DFT results

diamond cubic Si (Fd-3m), interstitial C, charge -1, spin 1/2, about Cs symmetry, nucleus: Si with 1 C at 1.81 Å and 3 Si at 2.32 to 2.44 Å, 2.71 Å from the atom with the most spin | HSE06 (remark: the isotropic part lacks core polarization) | principal ²⁹Si hyperfine value (smallest in size) -44.1 MHz | principal ²⁹Si hyperfine value (middle in size) -44.7 MHz | principal ²⁹Si hyperfine value (largest in size) -46.9 MHz
4H-SiC (P63mc), W on Si's site, 4H polytype, charge +1, spin 1/2, on the quasi-cubic site of Si, about Cs symmetry, nucleus: Si with 4 C at 1.88 to 1.91 Å, 3.17 Å from the atom with the most spin, mean of 2 alike | HSE06 (remark: the isotropic part lacks core polarization) | principal ²⁹Si hyperfine value (smallest in size) -16.4 MHz | principal ²⁹Si hyperfine value (middle in size) -16.9 MHz | principal ²⁹Si hyperfine value (largest in size) -20.0 MHz
beta-Si3N4 (P63/m), Ti on Si's site next to a vacancy of N, charge -3, spin 1, on the N site with 3 Si at a mean 1.74 Å, about Cs symmetry, nucleus: Si with 4 N at 1.71 to 1.75 Å, 5.14 Å from the atom with the most spin, mean of 2 alike | HSE06 (remark: the ground state is unsure; the isotropic part lacks core polarization) | principal ²⁹Si hyperfine value (smallest in size) -5.06 MHz | principal ²⁹Si hyperfine value (middle in size) -5.19 MHz | principal ²⁹Si hyperfine value (largest in size) -5.96 MHz
low quartz (SiO2), Tc-for-Si substitution, charge +2, spin 1/2, about C2 symmetry, nucleus: Si with 4 O at 1.58 to 1.74 Å, 3.28 Å from the atom with the most spin, mean of 2 alike | HSE06 (remark: the isotropic part lacks core polarization) | principal ²⁹Si hyperfine value (smallest in size) -1.91 MHz | principal ²⁹Si hyperfine value (middle in size) -1.99 MHz | principal ²⁹Si hyperfine value (largest in size) -4.64 MHz